DFT results

## Sn2AuSr [Cmcm], +2% uniaxial strain parallel to [100]
SevenNet-0 (machine-learned potential) results
atomic volume: 28.8 Å³/atom

## Al4CuNiIr2 [Amm2]
WC results
density of states N(E) averaged over approximately EF ± 0.2 eV: 0.311 states/eV per atom

## RhTl2F6 [Fm-3m]
r2SCAN results
density of states N(E) averaged over approximately EF ± 0.2 eV: 0.721 states/eV per atom
spin polarization P close to the Fermi level: -98.92 %
largest atomic spin magnetic moment: 0.526 μB

## Co5Mo [Cmmm], under biaxial strain of +3% in the (100) plane
r2SCAN results
maximum distance from Mo to its first-shell neighbors: 2.651 Å
perpendicular strain ε⊥ along the (100) normal: -3.855 %

## Mn13Co2 [C2/m], at 2.5 GPa
r2SCAN results
remark: doubtful: the cell isn't fully relaxed
magnetic moment: 3.35 μB/atom

## double perovskite BiNaCs2Br6
BEEF-vdW results
Poisson's ratio (Hill): 0.270
longitudinal sound speed in the polycrystalline material: 2.537 km/s
speed of sound (shear waves, polycrystal): 1.425 km/s
Debye temperature from elastic wave velocities: 137.7 K

## Au2U [P6/mmm]
PET-OMat-S (machine-learned potential) results
remark: not the ground state; without LO-TO splitting
ω_max(Γ): 134 cm⁻¹

## WCrP8 [C2]
vdW-DF2 results
remark: doubtful: it includes the strain energy of another functional's geometry
formation energy per atom: -0.06 eV/atom

## Al3NiPt2 [I-42d]
LAK results
formation energy per atom: -0.69 eV/atom

## WLiNa2O3H3 [R3]
revTPSS results
remark: doubtful: it includes the strain energy of another functional's geometry
formation energy per atom: -1.16 eV/atom

## ScInCl6 [C2]
HSE06+D3 results
ρ_calc: 2.814 g/cc
nearest-neighbor distance averaged over all atoms: 2.501 Å
unit-cell edge length a: 6.444 Å
length of lattice vector b: 11.15 Å
cell parameter along the c axis: 6.474 Å
lattice parameter β (conventional cell): 109.1 °

## Cs2PbCl4 [C2/m]
PET-OMat-S (machine-learned potential) results
formation energy per atom: -1.81 eV/atom